Computed values

At the r²SCAN+rVV10 level, a C atom (in C2H6O2Sb; bonded to 3 H and C) of the adsorbed product of the step O-Sb(OEt)2* + H2O → O-Sb(OH)(OEt)* + EtOH (earlier: Sb(OEt)3 binds at O-H and loses OEt as EtOH) on low-cristobalite SiO$_{2}$ (101) facet terminated by single silanols at 4.9/nm² (areal coverage of 0.61 per square nanometer) (remark: the product may have lower forms) shows a d(C–H) of 1.09 Å, an internuclear distance of the carbon-carbon bond of 1.51 Å and a perpendicular height above the outermost heavy atom of the adsorbate-free substrate of 1.6 Å.